Formula, Method, Ta-O separation at the saddle point for the dissociating bond [angstrom], "ν_imag of the transition state (magnitude, slab frozen) [cm⁻¹]", "Q_ads^TS (Bader, net) [e]", ΔZPE‡ (forward) [eV]
the reaction Ta(CH3O)3* → Ta(CH3O)2* + CH3O* on N-terminated ε-TaN(10-11), rev-vdW-DF2, 3.00, 115, 0.05, 0.00